{"compound": "amorphous phase of In-Ga-Zn-O with 1:1:2 cation stoichiometry", "system": "O atom (bonded to 1 Ga and 2 Zn; 3.16 Å from the defect) at an O vacancy holding one H (charge +1; as H on metal; the missing O was bonded to 1 Ga and 3 Zn; nearest metals Zn at 1.8 Å, Zn at 1.8 Å, Zn at 2.2 Å, Ga at 2.7 Å and Zn at 3.3 Å)", "method": "r2SCAN", "remark": "not checked against measurements; a learned potential made the glass; without the cell's charged background, about 0.2 eV higher per unit of positive charge; with the core hole its sign may differ", "initial-state O 1s binding-energy shift (relative to its element's mean in the defect-free film) [eV]": 0.00, "initial-state O 1s binding-energy shift (relative to the same atom without the defect) [eV]": 0.07}
{"compound": "gallium zinc oxide (amorphous, 1 Ga per 1 Zn)", "system": "O atom (neighbours Ga at 1.81 Å (which has 4 O), Zn at 1.98 Å (4 O), Zn at 2.01 Å (4 O); 3.98 Å from the defect) at interstitial H (charge -1; as H on metal; nearest metals Zn at 1.6 Å, Zn at 2.0 Å, Zn at 3.2 Å, Ga at 3.2 Å and Zn at 3.5 Å)", "method": "r2SCAN", "remark": "not checked against measurements; a learned potential made the glass; usually not the lowest form at this charge; without the cell's charged background, about 0.2 eV higher per unit of positive charge; with the core hole its sign may differ", "initial-state O 1s binding-energy shift (relative to its element's mean in the defect-free film) [eV]": -0.47, "initial-state O 1s binding-energy shift (relative to the same atom without the defect) [eV]": -0.37}